First-principles data

formula  symmetry  method  result
Co10 Cr1 Fe4 Ge5  No. 166  DFT-r2SCAN  Cr local moment 2.44 μ_B
BaAu3Si2  C2/m  DFT-r2SCAN  Drude plasma frequency 3.27 eV; square root of the mean-square Fermi velocity 6.28 ×10⁵ m/s; ρ·λ 30.4 ×10⁻¹⁶ Ω m²; ħω_p,min 2.84 eV; highest plasma frequency ω_p in any direction 3.87 eV; ρλ product along the best axis 22.8 ×10⁻¹⁶ Ω m²